Simulation summary

[DFT (r2SCAN)] MgRu2Ge2 (P4/mbm), Pt substituting for Ru, 1 in 12: lattice constant a = 7.167 Å, lattice constant c = 2.915 Å, mean distance from the doped site to its 6 nearest neighbours = 2.642 Å, change in volume per atom = 0.815 %
[DFT (r2SCAN)] Ti2AlN (P63/mmc, #194), Pb dopant on a Ti site, x_Pb = 6.25%: lattice constant a = 2.988 Å, lattice constant c = 13.99 Å, mean distance from the doped site to its 3 nearest neighbours = 2.691 Å, change in volume per atom = 3.494 %
[r2SCAN+rVV10] As14AuTe20 (R3): lattice constant a = 10.77 Å, lattice constant c = 28.86 Å
[hybrid DFT (HSE06)] Ba3In2As4 (C2/m, #12): lattice constant a = 15.09 Å, lattice constant b = 4.473 Å, lattice constant c = 10.32 Å, density = 5.433 g/cm³, mean distance to the nearest neighbour = 2.841 Å, β of the conventional cell = 124.3 °